Computed values

- CaCu5 (P6/mmm): DFT-PBEsol lattice parameter along the a axis 5.0124 angstrom, unit cell dimension c 3.9924 angstrom [lab value: a = 5.09 Å (hP6)]
- bare Ru(0001), reaction [C4H9S]* + HfCl4 → Cl* + [C4H9S]HfCl3 at a full inhibitor layer of butanethiol (bound by BuSH → C4H9S* + ½ H2; 5.7 per nm²), 1.57 nm² cell: optB88-vdW//r²SCAN+rVV10 (remark: not checked against measurements; the separated products may be too high) net reaction energy with reactants and products at infinite separation 1.30 eV
- (001)-(2×1) surface of Si, clean away from the reaction site, reaction SiH2* → SiH* + H* (decomposition of an adsorbed fragment; the group's H moves to a surface Si atom that is two bonds from its site) bridging the two atoms of one dimer (Si and Si), 2.36 nm² cell: r²SCAN+rVV10 d(H–Si) at the TS (bond formed) 1.66 angstrom, TS bond length of the Si–H bond that is cleaved 2.05 angstrom, lower bound on the magnitude of the imaginary frequency at the transition state 832 1/cm
- wurtzite ZnO (P63mc), zinc-site palladium, net spin 3 μB at charge +1 and 2 μB at charge 0: HSE06 + one-dimensional multiphonon theory (remark: from an extrapolated curve; other routes probably dominate; such values missed their lab check badly, and real capture can be far faster) direct multiphonon-emission cross section for conduction-band electron capture at 300 K, q = +1 7.7e-18 cm², direct multiphonon-emission cross section for conduction-band electron capture at 150 K, q = +1 5.8e-18 cm², direct multiphonon-emission cross section for conduction-band electron capture at 450 K, q = +1 1e-17 cm², electron capture coefficient Cn at 300 K by direct multiphonon capture, initial charge state +1 1.8e-10 cm³/s, Eσ for electron capture near 300 K, initial charge state q = +1 0.02 eV
- isolated neutral Ag–Sb atom pair, lowest electronic state found, relative to the separate atoms: scalar-relativistic r²SCAN (remark: not checked against measurements) energy relative to the separated atoms at R = 0.8 Å 667.4 eV, energy relative to the separated atoms at R = 0.9 Å 420.5 eV, energy relative to the separated atoms at R = 1 Å 272.2 eV, energy relative to the separated atoms at R = 1.1 Å 177.1 eV, energy relative to the separated atoms at R = 1.2 Å 113.7 eV, energy relative to the separated atoms at R = 1.3 Å 72.83 eV
- SiH3Cl* → SiH2Cl* + H* on the Si-terminated CoSi2(111) surface: harmonic transition-state theory on rev-vdW-DF2 (remark: this method missed its lab check on barriers; DFT didn't follow the whole path) 200 °C forward rate constant, log10(k/s⁻¹) 9.4, 300 °C forward rate constant, log10(k/s⁻¹) 10.0, 400 °C forward rate constant, log10(k/s⁻¹) 10.4, log10 of the reverse reaction rate per site in s⁻¹ at unit coverages and 300 °C 1.8, log10 of the fraction of gas-phase collisions with the surface that lead to reaction at 300 °C -2.8
- free-standing α-Al2O3(0001) thin film (corundum, R-3c, 8 cation layers), indexed on a 4.8 × 4.8 × 13.0 Å cell, with 1 × (3 O replaced by 2 N) on each face per 20 Å² cell: one-shot HSE06 on r²SCAN+rVV10 orbitals and geometries (remark: not checked against measurements; it may have no barrier to the lower form; only metastable; the k-mesh can miss a band edge) ionisation potential referenced to the higher of the two faces' vacuum levels 7.48 eV, ionisation energy I measured to the lower of the slab's two vacuum levels 6.27 eV, electron affinity χ on the side with the higher vacuum level 3.89 eV, χ (surface with lower E_vac) 2.68 eV, calculated bandgap energy (counting any surface states) 3.59 eV
- intermediate of the gas-phase ligand exchange Mo(N(CH3)2)4 + BH3 → MoH(N(CH3)2)3 + BH2N(CH3)2, singlet, with both the old and the new bonds: ωB97M-V//ωB97X-D3(BJ) (ωB97X-V for some structures) (remark: not checked against measurements) relative enthalpy at 298 K (vs. separated reactants) -197.0 kJ/mol
- Al3Ti(110), Al-terminated: cyclo[CCCCHCHCH]* → CCHCHCHCC*: rev-vdW-DF2 (remark: not checked against measurements) ΔrE for separately adsorbed species 0.57 eV
- gas-phase reaction Al(N(CH3)2)3 → AlH(N(CH3)2)2 + CH3NCH2: transition-state theory on ωB97M-V//PBE0-D3(BJ) with Lindemann falloff (remark: this method missed its lab check on main-group rates) base-10 logarithm of the reaction rate constant in s⁻¹ at 300 °C in N2 at 100 Pa -2.9
- (-111)-oriented monoclinic ZrO2 after surface hydroxylation (4.5 × 10¹⁴ OH/cm² in bridging sites), surface Zr atom (bonded to 6 O, and to N of the adsorbate; 1.2 Å below the adsorbate-free surface's top heavy atom) beside intact adsorbed SiMe3(NHSiMe3), coverage 0.75 per nm²: PBEsol ΔSCF on r²SCAN+rVV10 geometries (remark: its lab check passed, but had no case like this; a bond of the surface opens; less sure for a transition metal in a compound) Zr 3d5/2 core-level shift with respect to the substrate line 0.21 eV
- the gas-phase protolysis MoOCl4 + HI → MoOCl3I + HCl: PBE0-D3(BJ)//ωB97X-D3(BJ) (remark: the same calculation in ωB97M-V missed its lab check on transition metals' reaction enthalpies) ΔrH(298 K) -4.5 kJ/mol
- gas-phase reaction SiH2Br2 + H2O → SiHBr2(OH) + H2: ωB97M-V//PBE0-D3(BJ) (remark: not checked against measurements; the barrier from the reactants' complex may be much higher) enthalpy of activation, ΔH‡, at T = 298 K for a single step, with separated reactants as the zero of enthalpy 133.2 kJ/mol, ΔG^‡ at 298 K, 1 bar for one step, referenced to isolated reactants 176 kJ/mol, ΔG^‡ at 500 K, 1 bar for one step, referenced to isolated reactants 205 kJ/mol, ΔG^‡ at 700 K, 1 bar for one step, referenced to isolated reactants 235 kJ/mol
- α-cristobalite SiO2(101) with 4.9 single silanols per nm², N atom (in C9H16HfN2; bonded to 2 C and Hf) of the adsorbed product of the step O-Hf(C5H5)(NMe2)2* + H → O-Hf(C5H5)(NMe2)(NMeCH2)* + H2 (earlier: HfCp(NMe2)3 binds at O-H and loses NMe2 as HNMe2), coverage 0.61 per nm²: r²SCAN on r²SCAN+rVV10 geometries (remark: the product may have lower forms) Bader charge on N in the ground state -1.35 e, N Bader charge (core-hole state, incl. hole charge) -1.24 e, gain in QTAIM electron population of the adsorbate due to the core hole (exaggerates the charge transfer) 0.11
- amorphous 4:2:3 indium-gallium-zinc oxide, O atom (bonded to 2 In, 1 Ga and 1 Zn; 3.48 Å from the defect) at interstitial H (charge +1; as a hydroxyl; nearest metals Ga at 2.3 Å, Zn at 2.4 Å, Ga at 2.8 Å, In at 3.1 Å and Zn at 3.2 Å): HSE06 on r²SCAN geometries (remark: such values missed their lab check; a learned potential made the glass) ¹⁷O quadrupole coupling constant (C_Q) 2.75 MHz
- an O vacancy with added 2 F near the interface of amorphous HfO2 on amorphous In3GaZn2O8, 0.1 Å into the amorphous HfO2 from interface 1: DFT (r2SCAN) (remark: one site in one model; shallow levels aren't counted) stable defect charge from VBM to CBM of amorphous In3GaZn2O8 0.00 e
- gaseous W(NtBu)(NMe2)2, name: (tert-butylimido)bis(dimethylamido)tungsten: binary-encounter-Bethe (BEB) theory on Hartree-Fock orbitals with an ωB97M-V threshold (remark: not checked against measurements; Hartree-Fock's electronic state may differ from DFT's) electron-impact total ionization cross section (TICS) at 8 eV 1.05 Å², electron-impact total ionization cross section (TICS) at 10 eV 1.97 Å², electron-impact total ionization cross section (TICS) at 12 eV 3.49 Å², electron-impact total ionization cross section (TICS) at 15 eV 6.33 Å², electron-impact total ionization cross section (TICS) at 20 eV 13.3 Å², electron-impact total ionization cross section (TICS) at 30 eV 23.6 Å²
- SiH2(GeH3)-H + HO2⁻ reaction (Si-H oxidation in water, cluster model of SiGe), 3 further explicit waters, etchant at 1 mol/L, multistep oxidation: r²SCAN-D4/SMD//B3LYP-D4 (remark: this method missed its lab check; the change with temperature is unreliable) log10 of the Eyring rate constant per bond (s⁻¹) at 80 °C and 1 M etchant 5.9
- monoclinic (P21/c) Hf0.5Zr0.5O2 with Ge on 6.25% of the cation sites, clamped to the polar phase's (111) plane at 0% biaxial strain, in its own lowest orientation, one quasi-random Hf15Zr15Ge2O64 cell: DFT-PBEsol (remark: not checked against measurements; the monoclinic phase is strongly distorted) short lattice constant of the pseudocubic cell 5.054 angstrom, bpc (apc ≤ bpc ≤ cpc) 5.155 angstrom, longest pseudocubic lattice parameter 5.382 angstrom
- the reaction Mo(CH2CHCH2)Cp(CO)2* → Mo(CH2CHCH)Cp(CO)2* + H* on Mo(110) precovered with 2.9 CH2CHCH2 per nm², 1.75 nm² cell: RPBE//rev-vdW-DF2 (remark: the layer rearranges into a higher form than its reference, and a lower one may exist; an adsorbed state may be short-lived; the search may have missed a lower arrangement of the layer; only an estimate, as no saddle converged; the reactant is unbound in this method, so this means little) activation energy from the adsorbed reactant 0.33 eV
- the gas-phase dissociative ionization e⁻ + WO2Br → WOBr + O⁺ + 2 e⁻: PBE0-D3(BJ)//ωB97X-D3(BJ) (remark: not checked against measurements) Eth (thermochemical, 0 K) 20.75 eV
- (O2)_i in amorphous In–Ga–Zn–O (In:Ga:Zn = 5:1:6), at a site beside a void where it rests at charge 0 as a triplet O2 molecule, with O bonded to In at 2.64 Å, and O bonded to Zn at 2.29 Å, Zn at 2.38 Å, Fermi level at the conduction band minimum, against O2 gas: DD-PBE0 (remark: a learned potential made the glass; not checked against measurements, and a related check on crystals missed; without dispersion; one site in one model) charged-state formation energy (q = 0) 1.40 eV
- a-InGaZnO4, In atom (bonded to 6 O; 2.65 Å from the defect) at interstitial H (charge +1; as a hydroxyl; nearest metals In at 2.4 Å, In at 2.7 Å, Zn at 2.8 Å, Ga at 2.8 Å and In at 2.9 Å): HSE06 on r²SCAN geometries (remark: such values missed their lab check, which had only other elements; a learned potential made the glass) quadrupole coupling constant C_Q of ¹¹⁵In 159 MHz
- zincblende SiGe, boron–vacancy defect pair (B_Si–V_Ge), an ordered alloy, net spin 1 μB at charge 0 and 0 μB at charge -1: HISS (remark: the same atoms are lower as another defect; the spin is unsure; other motions may carry the capture; the carrier moves to other atoms on the way, and a lower barrier may exist; such barriers missed their lab check, and real ones can be far lower) Marcus hole-capture barrier, q = -1 0.13 eV